Computed values

compound	space group	case	functional	remark	result
Ta2NbSbO10	Pmm2	-	PBE0	-	calculated smallest direct gap 4.037 eV
MgReAs2	#160	-	PET-OMAD-S (machine-learned potential)	-	volume 23.3 Å³ per atom
HfRuSi	#216	-	SevenNet-l3i5 (machine-learned potential)	-	bulk modulus 112 GPa
Pb3ZrHf2O9	P4/mmm	at 2.5 GPa	LDA	-	calculated smallest direct gap 2.368 eV
Hg2Fe2Nb2O9	#165	-	PBE+U	-	largest spin moment on one atom 4.280 μB
CuGaW2O8	#15	(100) biaxial strain, ε = -1%	PBEsol	doubtful	mean electron mass 1.84 electron masses
L12 TiCo3	-	(110) plane strained biaxially by -3%, remaining dimensions unchanged	MEAM (force field)	-	energy relative to the unstrained cell 31.86 meV/atom; mean in-plane stress, positive in tension -15.59 GPa
sinoite (Si2N2O)	-	+1% [001] uniaxial strain, lateral dimensions fixed	PBEsol+D3	-	calculated smallest direct gap 4.764 eV
Sr3CdF8	#221	-	PBE	-	lowest optical phonon at the zone centre (negative if imaginary) -71.24 cm⁻¹; mean electronic relative permittivity 2.357; long-wavelength refractive index (mean over directions) 1.535; birefringence (extraordinary less ordinary index) 0.000
In5B2P4As3	R3m	-	GFN1-xTB (tight binding)	without LO-TO splitting	top optical phonon 584 cm⁻¹
Sn2S3Se	Pm	+2% biaxial strain in the (100) plane	PBE+D3(BJ)	-	volume 23.6 Å³ per atom
Eu3Ga	#225	-	PBEsol	-	density 8.011 g/cm³; mean distance to the nearest neighbour 3.283 Å; lattice constant a 7.582 Å; mean distance from the Eu site to its 8 nearest neighbours 3.283 Å